Calculated properties

DFT-r2SCAN gives SiOS3 in P31 a D_calc of 1.80 g/cm3, an energy relative to competing phases of 104 meV/atom and a cohesive energy of the solid of 4.30 eV atom⁻¹.

DFT-r2SCAN gives Li3Ag9Te2 in P21/m a D_calc of 7.28 g/cm3, an energy relative to competing phases of 51 meV/atom, a cohesive energy of the solid of 2.85 eV atom⁻¹ and a DOS at the Fermi level of 0.20 per eV per atom.

r²SCAN+rVV10 gives AgIn2AlSb2Te2 in P-4m2, No. 115 a D_calc of 5.49 g/cm3, an energy relative to competing phases of 37 meV/atom and a cohesive energy of the solid of 3.11 eV atom⁻¹.

DFT-r2SCAN predicts that Sr2FeTiO6 in Fm-3m, No. 225 has a D_calc of 5.37 g/cm3, an energy relative to competing phases of 38 meV/atom, a cohesive energy of the solid of 5.83 eV atom⁻¹ and a DOS at the Fermi level of 0.13 per eV per atom.

r²SCAN+U predicts that Mo3O8 in P21/m, No. 11 has a D_calc of 4.83 g/cm3 and an energy relative to competing phases of 23 meV/atom.

r²SCAN+U+rVV10 predicts that Cu2WO4 in C2/c, No. 15 has a D_calc of 7.33 g/cm3 and an energy relative to competing phases of 38 meV/atom.

r²SCAN+U predicts that La12Mo11O36 in P-1 has a D_calc of 6.82 g/cm3 and an energy relative to competing phases of 18 meV/atom.

r²SCAN+U predicts that NiMnGe2O6 in R-3, No. 148 has a D_calc of 5.86 g/cm3 and an energy relative to competing phases of 15 meV/atom.

r²SCAN+rVV10 predicts that BiSb3S6 in P21/m, No. 11 has a D_calc of 5.10 g/cm3, an energy relative to competing phases of 22 meV/atom and a cohesive energy of the solid of 3.27 eV atom⁻¹.

r²SCAN+rVV10 predicts that BiInHf2Ti4O16 in P2/c, No. 13 has a D_calc of 7.06 g/cm3, an energy relative to competing phases of 30 meV/atom and a cohesive energy of the solid of 6.47 eV atom⁻¹.

DFT-r2SCAN predicts that Hf2Au2N in P-3m1, No. 164 has a D_calc of 15.42 g/cm3, a cohesive energy of the solid of 5.84 eV atom⁻¹ and a DOS at the Fermi level of 0.68 per eV per atom.

DFT-r2SCAN gives MoGe2 in P6222, No. 180 (NSP calculation) a D_calc of 8.87 g/cm3, a cohesive energy of the solid of 4.50 eV atom⁻¹ and a DOS at the Fermi level of 0.07 per eV per atom. As measured, MoGe2 (β, MoSi2 type, I4/mmm) has a density of 8.91 g/cm³ (calculated from X-ray cell).

r²SCAN+rVV10 predicts that Li4Zn2InSbS8 in C2, No. 5 has a D_calc of 3.19 g/cm3, an energy relative to competing phases of 39 meV/atom and a cohesive energy of the solid of 3.46 eV atom⁻¹.

DFT-r2SCAN predicts that Sc3Cu4Au in P4/mmm has a D_calc of 7.60 g/cm3, an energy relative to competing phases of 22 meV/atom, a cohesive energy of the solid of 4.26 eV atom⁻¹ and a DOS at the Fermi level of 0.48 per eV per atom.

DFT (LDA) gives Hf3TiPoTe in P4mm a D_calc of 11.17 g/cm3, an energy relative to competing phases of 46 meV/atom and a DOS at the Fermi level of 0.74 per eV per atom.

r²SCAN+U gives MnVO3-I a D_calc of 4.82 g/cm3 and an energy relative to competing phases of 12 meV/atom.

DFT-r2SCAN gives Au7Al4S10 in Ibam a D_calc of 6.33 g/cm3, an energy relative to competing phases of 59 meV/atom, a cohesive energy of the solid of 3.85 eV atom⁻¹ and a DOS at the Fermi level of 0.27 per eV per atom.

DFT-r2SCAN gives Rb4Hf2B7N7F12 in P1, No. 1 a D_calc of 3.85 g/cm3, an energy relative to competing phases of 35 meV/atom and a cohesive energy of the solid of 5.87 eV atom⁻¹.

DFT-r2SCAN predicts that NdGaO3 in R-3c, No. 167 has a D_calc of 7.58 g/cm3 and an energy relative to competing phases of 12 meV/atom. As measured, NdGaO3 (orthorhombic, Pnma) has a density of 7.57 g/cm³ (single crystal).

vdW-DF-cx gives CsTa8Te12 in P-1, No. 2 a D_calc of 7.15 g/cm3, an energy relative to competing phases of 20 meV/atom and a DOS at the Fermi level of 0.38 per eV per atom.

DFT-r2SCAN gives Ca6ZrO8 in Fm-3m, No. 225 a D_calc of 3.52 g/cm3, an energy relative to competing phases of 16 meV/atom and a cohesive energy of the solid of 6.06 eV atom⁻¹.

DFT-r2SCAN gives Ti7Ga4B8 in P-6m2 a D_calc of 5.23 g/cm3, a cohesive energy of the solid of 5.78 eV atom⁻¹ and a DOS at the Fermi level of 0.293 per eV per atom.

DFT-r2SCAN predicts that Al4CO4 in I-4, No. 82 has a D_calc of 2.91 g/cm3 and a cohesive energy of the solid of 6.14 eV atom⁻¹.

DFT-r2SCAN gives MgB2C2 in Pnnm a D_calc of 2.54 g/cm3, an energy relative to competing phases of -108 meV/atom and a cohesive energy of the solid of 6.08 eV atom⁻¹.

DFT-r2SCAN gives Nb2WC3 in P-62m, No. 189 a D_calc of 10.04 g/cm3, an energy relative to competing phases of 321 meV/atom, a cohesive energy of the solid of 7.45 eV atom⁻¹ and a DOS at the Fermi level of 0.64 per eV per atom.

DFT-r2SCAN gives Zr16Co2As17 in R-3m, No. 166 a D_calc of 6.84 g/cm3, an energy relative to competing phases of 5 meV/atom, a cohesive energy of the solid of 5.49 eV atom⁻¹ and a DOS at the Fermi level of 0.35 per eV per atom.

DFT-r2SCAN gives AgNb2O6 in I222, No. 23 a D_calc of 5.64 g/cm3, an energy relative to competing phases of 43 meV/atom and a cohesive energy of the solid of 5.89 eV atom⁻¹.

DFT-r2SCAN predicts that NaSr5Zn6O12 in Pm, No. 6 has a D_calc of 5.34 g/cm3, an energy relative to competing phases of 33 meV/atom, a cohesive energy of the solid of 4.33 eV atom⁻¹ and a DOS at the Fermi level of 0.25 per eV per atom.

DFT (LDA) gives PtHg2 in P-62m, No. 189 a D_calc of 18.32 g/cm3, an energy relative to competing phases of 123 meV/atom and a DOS at the Fermi level of 0.32 per eV per atom. When PtHg2 (PtHg2 type, tetragonal, P4/mmm) is measured, the density is 15.6 g/cm³ (calculated from lattice parameters).

r²SCAN+rVV10 gives ordered GaSb0.25As0.25P0.5 in Pc, No. 7 a D_calc of 4.95 g/cm3 and a cohesive energy of the solid of 3.52 eV atom⁻¹.

DFT-r2SCAN predicts that MgCoIr in Cmcm, No. 63 has a D_calc of 10.49 g/cm3, a cohesive energy of the solid of 4.74 eV atom⁻¹ and a DOS at the Fermi level of 0.596 per eV per atom.

r²SCAN+rVV10 predicts that Bi2CdGeS6 in Pmn21, No. 31 has a D_calc of 5.38 g/cm3, an energy relative to competing phases of 33 meV/atom and a cohesive energy of the solid of 3.37 eV atom⁻¹.